Within r2SCAN+U+rVV10, CsCuMnBr6 [P1] is found to have a Bader volume averaged over Cs sites of 37.5 Å³, a Bader volume averaged over Cu sites of 12.7 Å³, a Bader volume averaged over Mn sites of 10.9 Å³ and a Bader volume averaged over Br sites of 34.6 Å³.
Within r2SCAN, La2Rh2Ag [Immm] is found to have a Bader volume averaged over La sites of 21.9 Å³, a Bader volume averaged over Rh sites of 23.1 Å³ and a Bader volume averaged over Ag sites of 22.2 Å³.
NiIr<sub>3</sub> [P4/mmm] was studied in r2SCAN, where its Bader volume averaged over Ni sites equals 9.6 Å³ and its Bader volume averaged over Ir sites equals 14.5 Å³.
Na2ZrMo3O12 [C2/c] was studied in r2SCAN, where its Bader volume averaged over Na sites equals 8.5 Å³, its Bader volume averaged over Zr sites equals 9.9 Å³, its Bader volume averaged over Mo sites equals 9.5 Å³ and its Bader volume averaged over O sites equals 14.1 Å³.
Within r2SCAN, Mg<sub>3</sub>TiPd<sub>12</sub> [P4/mmm] is found to have a Bader volume averaged over Mg sites of 5.4 Å³, a Bader volume averaged over Ti sites of 9.5 Å³ and a Bader volume averaged over Pd sites of 18.0 Å³.
C8H10O3 [P-1] was studied in r2SCAN+rVV10, where its Bader volume averaged over C sites equals 9.1 Å³, its Bader volume averaged over H sites equals 5.9 Å³ and its Bader volume averaged over O sites equals 15.9 Å³.
U2HfSe6 [C2/m] was studied in r2SCAN+rVV10, where its Bader volume averaged over U sites equals 20.7 Å³, its Bader volume averaged over Hf sites equals 13.6 Å³ and its Bader volume averaged over Se sites equals 34.3 Å³.
Ca<sub>5</sub>GeBi<sub>2</sub> [Pnma] was studied in r2SCAN+rVV10, where its Bader volume averaged over Ca sites equals 16.5 Å³, its Bader volume averaged over Ge sites equals 50.7 Å³ and its Bader volume averaged over Bi sites equals 57.2 Å³.
Y<sub>2</sub>Rh<sub>3</sub>Al<sub>5</sub> [Cmc2<sub>1</sub>] was studied in r2SCAN, where its Bader volume averaged over Y sites equals 14.8 Å³, its Bader volume averaged over Rh sites equals 31.3 Å³ and its Bader volume averaged over Al sites equals 10.7 Å³.
C9H6DyN3O7 [P-1] was studied in r2SCAN+rVV10, where its Bader volume averaged over Dy sites equals 13.1 Å³, its Bader volume averaged over C sites equals 7.7 Å³, its Bader volume averaged over O sites equals 15.8 Å³, its Bader volume averaged over N sites equals 13.6 Å³ and its Bader volume averaged over H sites equals 3.9 Å³.
Within r2SCAN+rVV10, Cs<sub>2</sub>LaInCl<sub>6</sub> [P2<sub>1</sub>/c] is found to have a Bader volume averaged over Cs sites of 39.3 Å³, a Bader volume averaged over La sites of 20.6 Å³, a Bader volume averaged over In sites of 29.9 Å³ and a Bader volume averaged over Cl sites of 36.8 Å³.
Li2MnCl6 [P21/c] was studied in r2SCAN+U, where its Bader volume averaged over Li sites equals 4.0 Å³, its Bader volume averaged over Mn sites equals 8.4 Å³ and its Bader volume averaged over Cl sites equals 29.8 Å³.
TlHgScBr<sub>6</sub> [P312] was studied in r2SCAN+rVV10, where its Bader volume averaged over Tl sites equals 32.6 Å³, its Bader volume averaged over Hg sites equals 21.1 Å³, its Bader volume averaged over Sc sites equals 10.5 Å³ and its Bader volume averaged over Br sites equals 38.3 Å³.
ordered Sr<sub>0.5</sub>Ca<sub>0.5</sub>PtGa<sub>2</sub> [Amm2] was studied in r2SCAN, where its Bader volume averaged over Sr sites equals 18.4 Å³, its Bader volume averaged over Ca sites equals 14.5 Å³, its Bader volume averaged over Pt sites equals 26.2 Å³ and its Bader volume averaged over Ga sites equals 19.7 Å³.
beta-AuSe was studied in r2SCAN+rVV10, where its Bader volume averaged over Au sites equals 23.7 Å³ and its Bader volume averaged over Se sites equals 23.2 Å³.
Within r2SCAN+rVV10, InGaCl<sub>3</sub> [P2<sub>1</sub>/c] is found to have a Bader volume averaged over In sites of 30.1 Å³, a Bader volume averaged over Ga sites of 14.7 Å³ and a Bader volume averaged over Cl sites of 32.8 Å³.
Within r2SCAN+rVV10, Ba2U3S8 [C2/m] is found to have a Bader volume averaged over Ba sites of 29.1 Å³, a Bader volume averaged over U sites of 19.9 Å³ and a Bader volume averaged over S sites of 34.4 Å³.
Within r2SCAN, YMg<sub>11</sub>Zn [C2/m] is found to have a Bader volume averaged over Y sites of 22.8 Å³, a Bader volume averaged over Mg sites of 14.8 Å³ and a Bader volume averaged over Zn sites of 63.6 Å³.
Within r2SCAN+rVV10, Ag<sub>2</sub>Pt(NH<sub>3</sub>)<sub>4</sub>(C<sub>2</sub>O<sub>4</sub>)<sub>2</sub> [P2<sub>1</sub>/c] is found to have a Bader volume averaged over Ag sites of 24.3 Å³, a Bader volume averaged over Pt sites of 19.6 Å³, a Bader volume averaged over C sites of 4.8 Å³, a Bader volume averaged over O sites of 14.9 Å³, a Bader volume averaged over N sites of 15.0 Å³ and a Bader volume averaged over H sites of 3.2 Å³.
Within r2SCAN, BaAgAlSn<sub>2</sub> [I-4m2] is found to have a Bader volume averaged over Ba sites of 28.4 Å³, a Bader volume averaged over Ag sites of 24.4 Å³, a Bader volume averaged over Al sites of 17.2 Å³ and a Bader volume averaged over Sn sites of 32.8 Å³.
Within r2SCAN, NbAu<sub>4</sub> [I4/mmm] is found to have a Bader volume averaged over Nb sites of 14.0 Å³ and a Bader volume averaged over Au sites of 18.4 Å³.
Within r2SCAN, LiLa<sub>2</sub>IrO<sub>6</sub> [P2<sub>1</sub>/c] is found to have a Bader volume averaged over Li sites of 2.9 Å³, a Bader volume averaged over La sites of 17.6 Å³, a Bader volume averaged over Ir sites of 10.9 Å³ and a Bader volume averaged over O sites of 12.4 Å³.
Ni<sub>3</sub>Sb<sub>2</sub> [Ibam] was studied in r2SCAN, where its Bader volume averaged over Ni sites equals 12.7 Å³ and its Bader volume averaged over Sb sites equals 20.3 Å³.
Ti<sub>6</sub>CuBi<sub>2</sub> [P-62m] was studied in r2SCAN, where its Bader volume averaged over Ti sites equals 13.7 Å³, its Bader volume averaged over Cu sites equals 21.8 Å³ and its Bader volume averaged over Bi sites equals 31.9 Å³.
TlS [R-3m] was studied in r2SCAN+rVV10, where its Bader volume averaged over Tl sites equals 23.9 Å³ and its Bader volume averaged over S sites equals 25.5 Å³.
Within r2SCAN, MoRh<sub>2</sub>Pd [Pmmn] is found to have a Bader volume averaged over Mo sites of 12.9 Å³, a Bader volume averaged over Rh sites of 14.8 Å³ and a Bader volume averaged over Pd sites of 14.6 Å³.
Within r2SCAN, La5CoAu2N [Cmc21] is found to have a Bader volume averaged over La sites of 25.7 Å³, a Bader volume averaged over Co sites of 24.3 Å³, a Bader volume averaged over Au sites of 37.9 Å³ and a Bader volume averaged over N sites of 17.0 Å³.
Within r2SCAN+rVV10, ordered Bi<sub>2</sub>Se<sub>1.5</sub>S<sub>1.5</sub> [Pmc2<sub>1</sub>] is found to have a Bader volume averaged over Bi sites of 23.6 Å³, a Bader volume averaged over Se sites of 29.8 Å³ and a Bader volume averaged over S sites of 27.4 Å³.
Within r2SCAN, ZrTi<sub>2</sub>N<sub>4</sub> [Cmcm] is found to have a Bader volume averaged over Zr sites of 10.4 Å³, a Bader volume averaged over Ti sites of 7.2 Å³ and a Bader volume averaged over N sites of 12.0 Å³.
Within r2SCAN+rVV10, K<sub>3</sub>Pb<sub>2</sub>NpS<sub>6</sub> [C2/m] is found to have a Bader volume averaged over K sites of 21.2 Å³, a Bader volume averaged over Pb sites of 24.9 Å³, a Bader volume averaged over Np sites of 18.4 Å³ and a Bader volume averaged over S sites of 32.4 Å³.
ScRu<sub>2</sub>Al<sub>2</sub> [P4/mbm] was studied in r2SCAN, where its Bader volume averaged over Sc sites equals 11.1 Å³, its Bader volume averaged over Ru sites equals 25.4 Å³ and its Bader volume averaged over Al sites equals 7.3 Å³.
Within r2SCAN+U, Mg<sub>2</sub>VO<sub>4</sub> [I4<sub>1</sub>/amd] is found to have a Bader volume averaged over Mg sites of 4.5 Å³, a Bader volume averaged over V sites of 8.2 Å³ and a Bader volume averaged over O sites of 13.8 Å³.